Calculated properties

formula	system	method	remark	Ω_rel at q = 0 [Å³]	rate of change of formation energy with (001) in-plane biaxial tensile strain at charge 0 [meV/%]	rate of change of the formation energy with uniaxial-stress tensile strain along [100], q = 0, lowest value over orientations [meV/%]	strain sensitivity of the defect formation energy under [100] uniaxial tensile stress, signed maximum over orientations (q = 0) [meV/%]
AlN	zirconium-for-aluminum substitution paired with an oxygen-for-nitrogen substitution, ground-state configuration in each charge state	DD-r2SCAN	the spin is unsure; not checked against measurements	9.1	-277	-119	-58